First-principles data

| crystal | symmetry | system | functional | remark | result |
|---|---|---|---|---|---|
| Ta<sub>3</sub>Nb<sub>3</sub>Br<sub>16</sub> | #8 | (001) in-plane biaxial strain of +0.5% | SevenNet-l3i5+D3(BJ) (machine-learned potential) | - | volume 25.7 Å³/atom |
| WZrSi2 | Pmc21 | - | MACE-MPA-0 (machine-learned potential) | without LO-TO splitting | highest zone-center phonon 375 cm-1 |